Relaxed structures from a DFT study of interstitial O near the interface of amorphous ZrO2 on amorphous Al2O3

They can include metastable forms and reference structures, such as a clean host or a free molecule. Learned potentials proposed many of the starting structures, and made any amorphous part.

A periodic cell (Al52O159Zr40, net moment 2 μB), relaxed in r2SCAN:
251
Lattice="11 0 0 0 11 0 0 0 23.5601" pbc="T T T"
Al 3.276 7.092 0.029
O 0.732 4.474 0.149
Zr 0.036 6.51 0.267
Zr 1.159 9.401 0.326
Zr 4.644 2.309 0.411
O 9.649 3.041 0.508
O 3.736 5.375 0.492
O 7.117 7.216 0.501
O 2.369 0.096 0.552
Zr 8.12 1.809 0.792
Zr 4.479 9.941 0.936
Zr 8.033 8.878 1.016
O 1.741 7.486 1.198
O 10.136 8.299 1.179
O 4.399 7.774 1.303
O 8.528 10.934 1.402
O 7.431 4.946 1.541
O 0.96 1.901 1.679
O 6.295 9.772 1.682
Zr 5.306 5.824 1.885
O 4.305 1.17 1.984
O 5.014 3.736 1.983
O 10.143 5.645 2.036
Zr 0.027 3.729 2.191
O 1.16 9.659 2.451
O 6.938 1.647 2.576
O 3.565 9.919 2.727
Zr 2.28 0.632 2.769
O 1.581 4.386 3.135
O 8.342 8.898 3.105
Zr 2.835 8.054 3.207
Zr 10.481 8.489 3.24
Zr 8.362 5.311 3.272
O 3.798 6.242 3.299
Zr 7.351 10.78 3.326
O 6.621 6.622 3.388
O 10.347 10.545 3.35
Zr 5.213 2.472 3.601
O 9.487 3.511 3.567
O 1.069 7.342 4.005
O 3.419 1.655 4.178
O 6.994 3.989 4.242
O 9.357 6.965 4.353
O 8.718 0.692 4.549
O 1.164 0.849 4.512
O 6.147 9.663 4.531
Zr 2.698 5.049 4.631
O 4.449 4.044 4.666
Zr 7.413 7.869 4.87
Zr 8.286 2.587 5.117
O 3.439 8.472 5.091
O 6.322 1.684 5.26
Zr 10.521 0.076 5.44
O 10.732 9.007 5.364
O 1.894 3.424 5.677
O 8.662 9.349 5.725
O 7.474 6.031 5.848
Zr 5.815 4.785 6.045
Zr 2.46 1.466 6.071
Zr 10.856 7.064 6.084
O 1.563 5.916 6.16
Zr 4.767 9.437 6.189
O 4.2 0.39 6.31
O 10.125 2.074 6.284
O 10.118 5.122 6.286
O 4.141 5.972 6.448
O 6.517 8.371 6.681
O 7.663 3.482 6.812
O 1.358 10.92 6.8
O 4.78 3.276 7.22
Zr 0.704 4.098 7.184
Zr 5.765 1.45 7.408
O 7.812 0.849 7.546
O 1.104 8.066 7.472
Zr 8.455 5.267 7.633
Zr 7.856 9.742 7.603
O 9.937 10.56 7.568
Zr 2.838 6.901 7.738
O 9.426 7.236 7.761
O 1.562 2.354 7.941
O 3.77 8.744 7.979
O 5.858 10.402 7.976
O 6.38 5.301 8.058
Zr 9.567 1.643 8.269
Zr 0.728 9.871 8.411
O 9.99 3.763 8.476
O 1.515 5.413 8.546
O 3.934 1.01 8.86
Zr 5.052 4.195 9.074
O 6.157 2.408 9.242
O 4.069 6.051 9.44
O 0.021 0.771 9.54
O 8.392 9.302 9.488
Zr 4.31 10.07 9.545
O 8.547 5.579 9.664
Zr 2.227 1.764 9.8
O 3.177 3.646 9.844
O 2.176 10.408 9.819
Zr 9.487 7.437 9.939
O 0.046 8.742 10.045
O 8.914 2.156 10.135
O 5.795 8.5 10.17
O 2.268 7.412 10.253
Zr 2.078 5.339 10.511
O 0.783 3.707 10.665
Zr 9.593 4.042 10.651
O 5.825 10.958 10.708
Zr 5.637 1.893 11.146
O 5.584 4.043 11.112
O 10.675 6.074 11.103
Zr 4.489 7.267 11.078
Zr 7.277 9.616 11.205
Zr 10.188 0.833 11.476
O 3.712 1.572 11.451
Zr 1.564 8.959 11.548
O 3.677 9.112 11.45
O 8.464 7.87 11.619
O 1.288 1.429 11.783
O 8.217 0.336 11.956
O 8.249 4.453 12.19
O 3.247 5.93 12.198
O 6.182 6.566 12.221
O 10.166 2.707 12.297
Al 6.525 4.833 12.311
O 10.951 10.097 12.31
Al 0.878 3.162 12.384
Al 2.749 1.215 12.921
Al 10.787 6.29 12.886
O 6.491 2.113 12.969
O 1.149 7.463 13.024
Al 7.563 7.355 13.132
O 0.688 4.784 13.213
O 6.955 9.104 13.18
O 2.126 10.463 13.407
Al 8.126 1.335 13.543
O 2.237 2.903 13.543
O 9.119 6.327 13.702
O 4.267 0.636 13.822
Al 2.754 6.597 13.801
O 9.821 0.725 13.881
O 6.626 4.618 14.073
O 3.576 8.184 14.138
Al 0.334 10.664 14.066
Al 8.414 4.547 14.156
Al 5.635 1.522 14.423
Al 3.597 10.007 14.427
O 8.654 2.815 14.489
O 7.038 0.458 14.745
O 4.392 5.851 14.662
Al 1.541 4.081 14.84
O 6.787 7.315 14.914
Al 6.864 9.686 14.855
O 0.872 1.19 15.071
Al 10.236 2.111 15.1
O 1.961 5.826 15.245
Al 4.922 7.52 15.18
Al 5.401 4.601 15.322
O 10.832 9.629 15.406
O 10.846 3.821 15.489
O 5.193 9.485 15.455
O 5.226 2.796 15.59
O 8.244 9.166 15.831
O 3.08 10.791 15.949
O 8.442 5.199 15.976
Al 8.216 7.296 16.085
Al 2.197 1.324 16.22
O 2.403 3.179 16.163
O 9.99 7.065 16.391
O 9.669 1.208 16.517
Al 9.339 10.407 16.548
Al 10.258 5.176 16.61
Al 0.064 8.438 16.687
O 4.31 7.335 16.843
Al 2.287 6.243 16.985
O 5.861 4.883 17.067
Al 4.342 10.285 17.179
O 1.629 7.902 17.335
Al 5.515 2.381 17.353
O 5.312 0.704 17.505
O 7.256 2.838 17.548
Al 7.647 4.653 17.511
O 0.738 5.48 17.53
O 7.36 7.149 17.668
Al 8.528 1.648 17.752
O 10.357 9.671 17.826
O 8.028 10.971 17.801
O 2.485 1.526 17.927
Al 2.533 3.369 17.953
Al 5.612 7.605 17.984
O 9.598 4.363 18.114
O 3.196 5.157 18.072
O 5.525 9.322 18.196
O 2.957 10.05 18.381
O 4.4 3.141 18.584
Al 4.902 4.964 18.631
Al 2.115 8.637 18.875
Al 6.864 10.247 18.868
O 1.168 3.514 19.129
Al 0.166 5.018 19.206
O 9.146 2.041 19.324
O 7.624 5.111 19.252
O 5.315 6.571 19.347
Al 2.677 0.484 19.434
Al 10.692 10.348 19.43
Al 8.003 6.962 19.452
O 0.852 0.609 19.735
O 9.722 6.873 19.695
O 7.638 8.855 19.681
Al 8.824 3.828 19.774
O 0.683 8.964 19.881
O 1.118 6.232 20.14
O 3.061 7.89 20.123
O 6.695 0.408 20.276
Al 0.984 2.281 20.389
O 5.336 4.42 20.424
O 2.739 1.966 20.471
Al 3.964 3.188 20.55
O 9.455 10.773 20.582
Al 8.261 1.262 20.708
O 10.273 4.21 20.735
Al 0.003 7.525 20.651
O 3.767 10.611 20.73
O 7.831 3.025 21.035
Al 2.688 6.283 20.968
Al 5.711 6.074 21.152
O 7.251 6.967 21.168
O 2.969 4.499 21.299
Al 3.969 8.851 21.338
Al 5.267 0.294 21.445
Al 7.236 8.704 21.387
O 5.062 2.218 21.567
Al 6.366 3.463 21.798
O 5.65 9.357 21.754
O 4.31 6.934 21.904
O 0.442 2.369 22.101
Al 9.529 10.624 22.332
O 0.057 8.046 22.372
O 8.454 1 22.485
Al 10.356 3.836 22.553
O 6.373 5.065 22.55
O 1.922 6.306 22.609
O 8.413 9.272 22.58
O 9.417 5.482 22.924
O 3.063 8.9 22.961
Al 2.469 4.526 23.069
O 0.054 10.925 23.127
O 5.123 0.396 23.227
O 2.759 2.753 23.395
Al 1.298 1.497 23.491
O 6.589 2.728 23.471
Al 7.739 5.672 23.481

A periodic cell (Al52O159Zr40, charge -2), relaxed in r2SCAN:
251
Lattice="11 0 0 0 11 0 0 0 23.5601" pbc="T T T"
Al 3.323 7.084 0.029
O 0.744 4.46 0.138
Zr 0.068 6.515 0.272
Zr 1.2 9.394 0.348
Zr 4.641 2.262 0.424
O 7.126 7.179 0.435
O 9.634 3.019 0.492
O 3.775 5.351 0.485
O 2.388 0.109 0.563
Zr 8.132 1.768 0.825
Zr 8.055 8.821 0.979
Zr 4.568 9.938 1.022
O 1.804 7.473 1.143
O 10.204 8.293 1.148
O 4.451 7.761 1.31
O 8.651 10.882 1.309
O 7.451 4.926 1.549
O 0.914 1.869 1.658
O 6.397 9.799 1.662
Zr 5.34 5.789 1.915
O 4.419 1.104 1.988
O 5.057 3.667 1.991
O 10.14 5.624 2.015
Zr 0.029 3.717 2.187
O 1.146 9.655 2.404
O 7.143 1.576 2.73
Zr 2.232 0.581 2.762
O 3.566 9.913 2.76
O 8.307 8.642 3.004
O 1.623 4.317 3.078
Zr 2.831 8.012 3.18
Zr 8.382 5.338 3.293
O 3.825 6.21 3.281
Zr 10.49 8.508 3.276
O 6.615 6.571 3.4
Zr 7.78 10.69 3.39
O 9.901 10.436 3.54
Zr 5.24 2.407 3.622
O 9.523 3.522 3.596
O 1.15 7.169 3.804
O 3.377 1.633 4.128
O 7.023 4.005 4.237
O 9.416 6.955 4.396
O 1.071 0.796 4.462
O 6.253 9.738 4.531
O 4.422 4.017 4.624
Zr 2.658 5.084 4.591
Zr 7.404 7.875 4.927
O 8.514 0.694 5.018
O 3.455 8.424 5.101
Zr 8.325 2.642 5.17
O 0.147 8.989 5.224
O 6.21 1.923 5.426
Zr 10.455 10.894 5.466
O 1.848 3.458 5.643
O 8.685 9.209 5.792
O 7.452 6.025 5.858
Zr 2.362 1.478 5.993
Zr 5.804 4.698 6.016
O 1.515 5.979 6.13
Zr 10.813 7.174 6.117
Zr 4.771 9.5 6.099
O 4.117 0.444 6.319
O 10.09 5.158 6.305
O 10.175 2.166 6.353
O 4.112 5.926 6.405
O 6.42 8.361 6.688
O 1.319 10.947 6.823
O 7.694 3.518 6.862
Zr 0.66 4.125 7.152
O 4.728 3.338 7.284
Zr 5.71 1.495 7.447
O 1.081 8.09 7.55
Zr 7.81 9.765 7.544
Zr 8.439 5.303 7.648
Zr 2.85 6.928 7.642
O 9.904 10.559 7.585
O 7.763 0.877 7.691
O 9.438 7.245 7.798
O 1.597 2.397 7.938
O 3.744 8.774 7.948
O 5.8 10.424 7.924
O 6.364 5.346 8.051
Zr 9.544 1.673 8.26
Zr 0.725 9.905 8.426
O 9.984 3.815 8.517
O 1.528 5.446 8.52
O 3.964 1.054 8.918
Zr 5.045 4.281 9.084
O 6.153 2.494 9.255
O 4.03 6.123 9.434
O 0.012 0.808 9.541
O 8.331 9.277 9.45
Zr 4.301 10.079 9.504
O 8.52 5.617 9.696
Zr 2.227 1.812 9.786
O 2.177 10.441 9.825
O 3.171 3.685 9.878
Zr 9.477 7.476 9.938
O 0.017 8.797 10.082
O 8.919 2.194 10.163
O 5.758 8.522 10.174
O 2.239 7.455 10.348
Zr 2.054 5.377 10.476
Zr 9.582 4.077 10.649
O 0.768 3.743 10.675
O 5.827 10.991 10.679
Zr 5.601 1.927 11.115
O 5.555 4.084 11.134
O 10.669 6.107 11.114
Zr 4.436 7.312 11.1
Zr 7.26 9.639 11.175
Zr 10.18 0.874 11.465
O 3.693 1.608 11.478
O 3.671 9.168 11.473
O 8.454 7.908 11.627
Zr 1.552 9.008 11.562
O 1.272 1.46 11.787
O 8.219 0.342 11.952
O 8.232 4.485 12.206
O 3.228 5.935 12.211
O 6.16 6.601 12.23
O 10.158 2.735 12.323
Al 6.507 4.873 12.312
O 10.926 10.131 12.326
Al 0.866 3.197 12.386
Al 2.725 1.239 12.925
Al 10.774 6.321 12.893
O 6.471 2.112 12.951
Al 7.545 7.391 13.121
O 1.128 7.495 13.066
O 0.662 4.809 13.235
O 6.924 9.132 13.171
O 2.107 10.479 13.406
Al 8.105 1.344 13.53
O 2.218 2.927 13.552
O 9.101 6.363 13.713
O 4.232 0.656 13.848
Al 2.72 6.612 13.798
O 9.791 0.734 13.904
O 6.609 4.638 14.074
Al 8.397 4.561 14.136
O 3.562 8.193 14.139
Al 0.31 10.68 14.063
Al 5.618 1.536 14.408
Al 3.574 10.016 14.42
O 8.628 2.828 14.492
O 7.019 0.473 14.741
O 4.374 5.865 14.675
Al 1.526 4.086 14.844
Al 6.852 9.7 14.847
O 6.771 7.335 14.91
O 0.859 1.199 15.064
Al 10.215 2.121 15.092
Al 4.91 7.531 15.178
Al 5.388 4.616 15.318
O 1.948 5.828 15.254
O 10.828 9.639 15.411
O 10.834 3.821 15.493
O 5.18 9.498 15.452
O 5.211 2.817 15.57
O 8.242 9.172 15.812
O 8.434 5.209 15.965
O 3.041 10.761 15.952
Al 8.216 7.293 16.059
Al 2.186 1.313 16.215
O 2.388 3.174 16.165
O 9.99 7.069 16.388
O 9.668 1.214 16.517
Al 9.341 10.411 16.533
Al 10.245 5.172 16.605
Al 0.062 8.443 16.689
O 4.322 7.363 16.847
Al 2.26 6.231 16.99
O 5.861 4.883 17.06
Al 4.345 10.267 17.157
Al 5.501 2.382 17.325
O 1.626 7.897 17.336
O 5.274 0.713 17.433
O 7.243 2.826 17.53
Al 7.647 4.635 17.495
O 0.718 5.476 17.534
Al 8.518 1.643 17.744
O 7.372 7.146 17.654
O 10.35 9.677 17.825
O 8.018 10.967 17.777
O 2.475 1.512 17.921
Al 2.53 3.355 17.954
Al 5.628 7.606 17.984
O 9.579 4.331 18.087
O 3.193 5.152 18.057
O 5.554 9.329 18.193
O 2.972 10.033 18.377
O 4.394 3.135 18.564
Al 4.9 4.958 18.623
Al 2.13 8.622 18.878
Al 6.91 10.214 18.878
O 1.16 3.508 19.122
Al 0.154 5.021 19.214
O 7.629 5.095 19.234
O 9.146 2.025 19.311
O 5.318 6.56 19.333
Al 2.692 0.47 19.429
Al 8.038 6.933 19.424
Al 10.7 10.338 19.437
O 0.867 0.593 19.733
O 9.766 6.805 19.65
O 7.712 8.832 19.657
Al 8.823 3.808 19.763
O 0.681 8.94 19.86
O 1.153 6.213 20.127
O 3.074 7.885 20.131
O 6.715 0.396 20.253
Al 0.995 2.271 20.384
O 5.347 4.402 20.404
O 2.751 1.961 20.451
Al 3.982 3.174 20.549
Al 0.024 7.492 20.638
O 9.472 10.774 20.588
Al 8.278 1.244 20.71
O 10.27 4.199 20.72
O 3.778 10.604 20.717
O 7.836 3.004 21.023
Al 2.717 6.268 20.973
Al 5.742 6.045 21.14
O 7.276 6.942 21.118
O 2.989 4.478 21.294
Al 3.991 8.844 21.347
Al 5.286 0.266 21.434
Al 7.275 8.672 21.361
O 5.081 2.193 21.549
O 5.69 9.34 21.674
Al 6.384 3.42 21.816
O 4.348 6.912 21.89
O 0.448 2.366 22.087
O 0.065 7.993 22.34
Al 9.539 10.617 22.355
O 8.453 0.986 22.481
O 6.419 5.029 22.524
O 8.452 9.235 22.533
Al 10.365 3.832 22.556
O 1.961 6.285 22.601
O 9.437 5.46 22.91
O 3.121 8.896 22.963
Al 2.49 4.514 23.077
O 0.103 10.908 23.073
O 5.118 0.355 23.204
O 2.763 2.736 23.397
Al 1.293 1.474 23.483
O 6.594 2.679 23.488
Al 7.769 5.623 23.492

A periodic cell (Al52O159Zr40, charge +2), relaxed in r2SCAN:
251
Lattice="11 0 0 0 11 0 0 0 23.5601" pbc="T T T"
Al 3.322 7.126 0.048
O 0.719 4.508 0.127
Zr 0.042 6.55 0.146
Zr 4.602 2.258 0.382
Zr 1.139 9.447 0.376
O 9.608 3.139 0.491
O 3.74 5.401 0.535
O 2.343 0.137 0.559
O 7.072 7.157 0.565
Zr 8.085 1.939 0.827
Zr 4.485 9.985 0.984
O 10.075 8.26 1.073
Zr 8.011 8.756 1.094
O 1.662 7.532 1.277
O 4.417 7.774 1.389
O 8.834 0.034 1.556
O 0.924 1.958 1.643
O 7.463 4.893 1.583
O 6.42 9.928 1.672
Zr 5.347 5.764 1.865
O 4.356 1.076 1.973
O 4.99 3.659 1.98
Zr 0.029 3.792 2.15
O 10.236 5.837 2.12
O 9.706 0.767 2.442
O 0.826 9.754 2.411
O 6.997 1.593 2.587
O 3.395 9.867 2.675
Zr 2.122 0.584 2.75
O 1.62 4.312 3.088
Zr 10.698 7.972 3.054
O 8.433 8.934 3.114
Zr 3.001 7.932 3.239
O 6.687 6.683 3.341
Zr 8.303 5.296 3.392
O 3.963 6.139 3.368
Zr 5.177 2.396 3.55
O 9.473 3.537 3.545
Zr 7.219 10.681 3.539
O 9.21 0.595 3.808
O 1.29 7.012 3.912
O 3.324 1.568 4.116
O 6.895 3.889 4.189
O 9.387 6.921 4.368
O 5.94 9.417 4.406
O 0.995 0.749 4.454
Zr 2.656 5.007 4.619
O 4.39 3.895 4.692
Zr 7.474 7.895 4.853
O 6.565 1.256 5.034
Zr 8.27 2.472 4.968
O 10.851 8.893 4.961
O 3.387 8.401 5.15
O 8.36 9.906 5.522
Zr 10.497 10.772 5.535
O 1.834 3.391 5.665
O 7.512 5.94 5.67
Zr 2.363 1.394 5.975
Zr 5.791 4.744 5.997
O 9.85 1.752 6.146
Zr 10.896 7.111 6.093
O 1.615 5.911 6.2
Zr 4.742 9.402 6.197
O 4.165 0.38 6.283
O 10.216 5.134 6.272
O 4.163 5.919 6.471
O 7.708 3.436 6.628
O 6.553 8.316 6.633
O 1.288 10.826 6.747
O 4.874 3.224 7.193
Zr 0.771 4.127 7.249
Zr 8.501 5.22 7.505
O 1.088 8.075 7.47
Zr 5.706 1.378 7.566
O 9.355 7.307 7.576
Zr 7.819 9.72 7.56
O 9.927 10.396 7.555
Zr 2.858 6.892 7.736
O 7.75 0.803 7.763
O 1.511 2.269 7.899
O 5.813 10.304 7.947
O 6.439 5.255 7.968
O 3.739 8.735 7.985
Zr 9.56 1.587 8.251
O 9.996 3.677 8.354
Zr 0.753 9.852 8.49
O 1.511 5.461 8.585
O 3.984 0.993 8.868
Zr 5.086 4.222 9.059
O 6.16 2.429 9.279
O 4.098 6.061 9.449
O 10.981 0.698 9.523
O 8.633 5.571 9.526
O 8.376 9.261 9.472
Zr 4.309 10.035 9.587
O 3.189 3.644 9.745
Zr 2.229 1.785 9.801
O 2.196 10.436 9.831
Zr 9.463 7.439 9.917
O 8.939 2.161 10.108
O 0.052 8.711 10.056
O 5.78 8.505 10.183
O 2.284 7.41 10.292
Zr 2.094 5.345 10.544
O 0.813 3.682 10.628
Zr 9.589 4.038 10.628
O 5.835 10.971 10.684
O 5.561 4.059 11.104
O 10.666 6.058 11.089
Zr 4.492 7.266 11.115
Zr 5.626 1.9 11.18
Zr 7.29 9.621 11.194
O 3.695 1.597 11.44
Zr 10.174 0.836 11.484
O 3.675 9.119 11.476
O 8.468 7.842 11.596
Zr 1.559 8.947 11.613
O 1.285 1.423 11.757
O 8.203 0.355 11.948
O 8.24 4.455 12.122
O 3.257 5.912 12.218
O 6.188 6.569 12.221
O 10.168 2.724 12.27
Al 6.522 4.832 12.306
O 10.943 10.098 12.315
Al 0.879 3.157 12.371
Al 2.742 1.213 12.92
Al 10.784 6.274 12.872
O 6.48 2.137 12.984
O 1.144 7.455 13.026
Al 7.572 7.35 13.136
O 0.714 4.783 13.182
O 6.991 9.105 13.169
O 2.118 10.466 13.413
Al 8.118 1.349 13.547
O 2.225 2.887 13.54
O 9.121 6.302 13.683
O 4.27 0.639 13.802
Al 2.777 6.586 13.829
O 9.824 0.749 13.864
O 6.635 4.634 14.065
O 3.575 8.189 14.139
Al 0.323 10.678 14.083
Al 8.418 4.564 14.176
Al 5.626 1.527 14.441
Al 3.6 10.016 14.435
O 8.656 2.832 14.474
O 7.036 0.465 14.738
O 4.4 5.868 14.675
Al 1.538 4.08 14.838
Al 6.87 9.691 14.849
O 6.795 7.331 14.917
O 0.86 1.198 15.087
Al 10.23 2.127 15.108
Al 4.928 7.54 15.196
Al 5.415 4.617 15.329
O 1.956 5.824 15.25
O 5.197 9.496 15.448
O 10.817 9.646 15.417
O 10.836 3.845 15.476
O 5.228 2.816 15.596
O 8.232 9.185 15.854
O 8.43 5.213 15.986
O 3.09 10.813 15.952
Al 8.207 7.322 16.112
Al 2.191 1.335 16.232
O 2.394 3.189 16.167
O 9.98 7.08 16.394
O 9.646 1.232 16.522
Al 10.244 5.19 16.613
Al 9.325 10.428 16.565
Al 0.053 8.456 16.7
O 4.321 7.362 16.858
Al 2.263 6.252 16.992
O 5.859 4.896 17.08
Al 4.354 10.307 17.187
O 1.626 7.918 17.341
Al 5.51 2.408 17.364
O 5.31 0.732 17.501
Al 7.647 4.667 17.532
O 0.719 5.497 17.54
O 7.25 2.856 17.576
O 7.357 7.162 17.697
Al 8.523 1.669 17.779
O 10.341 9.688 17.838
O 8.035 10.99 17.833
O 2.471 1.547 17.941
Al 2.517 3.389 17.958
Al 5.611 7.627 18.009
O 9.576 4.368 18.119
O 3.185 5.177 18.079
O 5.54 9.347 18.218
O 2.972 10.073 18.388
O 4.388 3.164 18.605
Al 4.891 4.985 18.634
Al 2.131 8.66 18.872
Al 6.885 10.254 18.898
O 1.154 3.543 19.141
Al 0.145 5.048 19.214
O 7.614 5.121 19.284
Al 2.663 0.502 19.441
O 9.125 2.052 19.366
O 5.304 6.586 19.372
Al 10.672 10.372 19.441
Al 8.008 6.971 19.472
O 0.834 0.629 19.739
O 9.734 6.868 19.673
O 7.666 8.868 19.719
Al 8.809 3.837 19.792
O 0.688 8.995 19.859
O 1.119 6.242 20.167
O 3.053 7.918 20.154
O 6.702 0.425 20.305
Al 0.969 2.297 20.38
O 2.722 1.984 20.49
O 5.341 4.431 20.451
Al 3.951 3.205 20.554
Al 0.012 7.558 20.604
O 9.447 10.788 20.633
O 10.256 4.254 20.738
Al 8.259 1.274 20.77
O 3.743 10.626 20.751
Al 2.693 6.311 20.98
O 7.858 3.042 21.118
Al 5.715 6.094 21.167
O 7.261 6.98 21.203
O 2.976 4.531 21.325
Al 5.258 0.294 21.431
Al 7.239 8.721 21.418
Al 3.962 8.878 21.365
O 5.047 2.226 21.584
O 5.649 9.37 21.748
Al 6.345 3.485 21.797
O 4.321 6.96 21.938
O 0.409 2.392 22.092
O 0.059 8.086 22.32
Al 9.517 10.613 22.37
Al 10.341 3.86 22.522
O 8.417 0.973 22.591
O 6.355 5.076 22.591
O 1.952 6.359 22.647
O 8.362 9.297 22.682
O 9.407 5.515 22.936
O 3.108 8.925 23.041
Al 2.477 4.553 23.085
O 0.042 10.956 23.138
O 5.087 0.376 23.212
O 2.739 2.777 23.399
Al 1.269 1.524 23.466
O 6.548 2.749 23.49
Al 7.742 5.633 23.512
